Calculated properties

Calculations on orthorhombic Mn3B (Cmcm) with PBEsol (remark: doubtful) yield a density of states within about 0.2 eV of the Fermi level of 1.122 states/eV per atom.
With HSE03, we obtain for tetragonal AgLaOS (I-4m2) (cell parameters taken from YAgOS) a calculated smallest direct gap of 1.967 eV.
Calculations on Hf2VN3 (C2/m) with TPSS (remark: doubtful: it includes the strain energy of another functional's geometry) yield an energy relative to the P2/m order of 23.61 meV/atom.
With PBE, we obtain for cubic WAgO3 (Pm-3m) a volume of 12.0 Å³ per atom.
Calculations on rock-salt SrTe (Fm-3m) with MACE-MPA-0 (machine-learned potential) yield a volume of 37.9 Å³ per atom.
Calculations on Cd2I3Cl (R-3m) (+1.6% biaxial strain in the (0001) plane, other dimensions held) with r2SCAN+D3(BJ) yield a mean electron mass of 0.47 electron masses.
With GFN1-xTB (tight binding), we obtain for orthorhombic MoWS4 (Pmma) (at p = 1 GPa) (remark: doubtful) a mean electron mass of 1.26 electron masses.
Experiment gives NaI (Fm-3m) a band gap of 5.86 eV. Calculations on cubic NaI (Fm-3m) with GLLB-SC yield a calculated band gap of 6.71 eV.
With PBEsol, we obtain for cubic Sc2AgAu (Fm-3m) an elastic constant C44 of 52.88 GPa, a Poisson's ratio (Hill average) of 0.340, a longitudinal speed of sound in a polycrystal of 4.250 km/s, a transverse speed of sound in a polycrystal of 2.094 km/s and an elastic Debye temperature of 261.9 K.
With r2SCAN, we obtain for Ta6CN2 (P-31m) (P-31m order with 67% unlike pairs) a density of 15.40 g/cm³ and a mean distance to the nearest neighbour of 2.162 Å.
Calculations on CdI2-type HfS2 with LDA yield a hole mass (harmonic mean over directions) of 0.536 m_e.
With WC, we obtain for orthorhombic In2CdSe4 (Ama2) (remark: doubtful: it includes the strain energy of another functional's geometry) an energy relative to the I-42m order of 16.95 meV/atom.
Calculations on tetragonal NaK4Cl5 (I4/mmm) (at p = 4 GPa) with r2SCAN+rVV10 (remark: doubtful: it includes the strain energy of another functional's geometry) yield an enthalpy relative to the I4/m structure of 9.950 meV/atom.
With PBE, we obtain for GaB4P5 (Cm) a volume of 13.3 Å³ per atom.
With PBEsol, we obtain for rhombohedral AlInN2 (R-3m) (cell parameters taken from ScAlN2) a mean distance to the nearest neighbour of 2.094 Å and a mean distance from the In site to its 6 nearest neighbours of 2.236 Å.
With LDA, we obtain for Ge3Si7 (Cm) (+1% biaxial strain in the (100) plane) a calculated smallest direct gap of 0.790 eV.